First-principles data

Within DFT (PBEsol), monoclinic CoCu5 [#12] is found to have a mean Cu-site bond distance (CN = 12) of 2.511 Å.